First-principles data

Task: estimate the HSE06@PBE result for matlockite-type barium hydride chloride(1 0 0) (10.9 Å slab).
Answer: E_vac − E_VBM 5.35 eV

Task: estimate the DFT-r2SCAN result for the neutral O vacancy (next to 1 Ir and 2 Ti) in IrO4Ti in Cmmm (supercell size: 24 atoms).
Answer: density of states N(E) averaged over approximately EF ± 0.4 eV 0.409 states/eV per atom

Q: What does DFT-PBEsol give for CoCuNi2(1 1 0) in Pmm2 (8.0 Å slab)?
A: The surface energy is 2.14 J m⁻².

Task: estimate the MACE-MPA-0 (machine-learned potential) result for AlNb2O8Sc in C222.
Answer: isotropic aggregate VS 3.331 km s⁻¹ and Debye temperature from elastic constants 476.5 K

Q: What does DFT-HSE06 give for ordered In1.5Al0.5O3 in R3?
A: The calculated width of the largest electronic gap close to EF is 3.373 eV and the calculated energy gap between occupied and unoccupied states is 3.373 eV.

Q: What does SCAN give for AlB3Ga2N6(0 1 0) in Cm (4.3 Å slab) (remark: doubtful: it includes the strain energy of another functional's geometry)?
A: The surface energy is 1.51 J m⁻².

Q: What does DFT-PBE give for a 2D sheet of Se4TaW?
A: The density of states N(E) averaged over approximately EF ± 0.4 eV is 0.480 states/eV per atom.

Task: estimate the DFT-PBE result for a 2D sheet of SSe5TiW2.
Answer: E_vac − E_VBM 5.56 eV

Q: What does DFT-PBEsol give for Ba3Cs4Na5 in Amm2?
A: The density of states N(E) averaged over approximately EF ± 0.4 eV is 0.916 states/eV per atom and the CsBa2–CsNa2 mixing energy (P63/mmc endmembers as reference) is 27.77 meV atom⁻¹.

Q: What does DFT-PBEsol give for the (1 1 0) face of titanium(III) nitride (TiN) (10.5 Å slab)?
A: The work function Φ is 3.00 eV.
When TiN (Fm-3m) is measured, the work function is 4.5 eV.

Q: What does DFT-PBEsol give for Al4GaN8Sc3 in R-3m (remark: doubtful: it includes the strain energy of another functional's geometry)?
A: The ScAlN2–GaAlN2 mixing energy (R-3m endmembers as reference) is 7.135 meV atom⁻¹.

Task: estimate the DFT (LDA) result for C4RuSc3 in Immm.
Answer: density of states N(E) averaged over approximately EF ± 0.2 eV 0.359 states/eV per atom

Q: What does GFN1-xTB (tight binding) give for ordered Si0.25Ge0.75 in P-4m2?
A: The Hill-averaged shear modulus GH is 36.81 GPa, the modulus of elasticity (Hill average) is 94.53 GPa, the mixing enthalpy (reference states: Si and Ge, both in space group Fd-3m) is -35.36 meV atom⁻¹, the Poisson's ratio (Voigt–Reuss–Hill average) is 0.284, the longitudinal sound velocity vl (polycrystalline) is 5.322 km s⁻¹ and the isotropic aggregate VS is 2.924 km s⁻¹.

Q: What does MS2 give for a neutral Si-on-C antisite in SiC in I4/mmm (under +2% of biaxial strain in the (001) plane, 32-atom cell, Si-rich) (remark: doubtful: it includes the strain energy of another functional's geometry)?
A: The formation energy E_f is 5.62 eV.

Task: estimate the DFT (LDA) result for La3Pb7(0 1 0) in Cmmm (13.0 Å slab).
Answer: surface energy 0.79 J m⁻²

Task: estimate the rVV10 result for Ti2SeS in Imm2.
Answer: density of states N(E) averaged over approximately EF ± 0.2 eV 0.190 states/eV per atom

Task: estimate the DFT-r2SCAN result for GeO8Si2Sn in P3 (remark: doubtful).
Answer: hole eff. mass (directional harmonic avg.) 2.678 m0

Task: estimate the PBE+D4 result for Al2As4In3N(0 1 0) in R3m (8.1 Å slab).
Answer: E_vac − E_VBM 5.17 eV

Task: estimate the DFT-PBEsol result for the (110) surface of FeRu in P4/mmm (3.6 Å film) (remark: doubtful).
Answer: mean distance to the closest neighbouring atom 2.311 Å, slab thickness d between the centres of the outermost atoms 1.722 Å and min. internuclear distance 2.272 Å

Q: What does DFT (LDA) give for Al2BInSb4 in R3m?
A: The unit-cell parameter a is 4.217 Å, the c lattice constant is 41.93 Å, the mass per unit volume is 5.142 g/cm³, the mean distance to the closest neighbouring atom is 2.518 Å and the min. internuclear distance is 2.244 Å.

Q: What does DFT-PBE give for rock-salt indium monoarsenide (remark: doubtful)?
A: The density of states N(E) averaged over approximately EF ± 0.4 eV is 0.519 states/eV per atom.

Task: estimate the DFT-PBE result for the neutral C vacancy in BaCClHf in R3m (supercell size: 28 atoms).
Answer: density of states N(E) averaged over approximately EF ± 0.4 eV 0.447 states/eV per atom

Q: What does optB88-vdW give for N3Nb2Ta in Amm2?
A: The density of states N(E) averaged over approximately EF ± 0.4 eV is 0.143 states/eV per atom.

Q: What does AM05 give for Ge4Pb3Si in P-43m?
A: The mean atomic volume is 29.4 A^3/atom.

Task: estimate the DFT (LDA) result for the (110) surface of Ni3Sn4 in C2/m (3.9 Å film).
Answer: calculated band gap Eg 0.00 eV
As measured, bulk Ni3Sn4 (C2/m) has a band gap of 0 eV (metallic, no gap).

Task: estimate the DFT-PBEsol result for AlNZr2 MAX phase(10-10) (11.3 Å slab) (remark: doubtful: it includes the strain energy of another functional's geometry).
Answer: surface energy 2.52 J m⁻²

Task: estimate the DFT-PBE result for a W dopant on a Ta site (site 1 of 3) in C7Ta5Zr2 in P-1 (substitution level 1/10).
Answer: density of states N(E) averaged over approximately EF ± 0.4 eV 0.296 states/eV per atom

Q: What does DFT-PBE give for the (100) surface of Na2HgO2 in I4/mmm (6.9 Å film)?
A: The mean distance to the closest neighbouring atom is 2.073 Å, the slab thickness d between the centres of the outermost atoms is 5.122 Å and the min. internuclear distance is 1.975 Å.

Q: What does DFT-r2SCAN give for the neutral Ni vacancy in Cu2Ni in I4/mmm (27-atom cell, Cu-rich growth conditions) (remark: doubtful)?
A: The formation energy E_f is 1.31 eV.

Task: estimate the LAK result for Li3SbSe3 in R-3.
Answer: CBM effective mass 0.67 m0

Task: estimate the PBE+D3(BJ) result for AsIn3PSb in P3m1 (remark: doubtful: it includes the strain energy of another functional's geometry).
Answer: formation energy -0.10 eV/atom

Task: estimate the PET-OMAD-S+D3(BJ) (machine-learned potential) result for AsCd2PSe6 in R3.
Answer: mean atomic volume 22.9 A^3/atom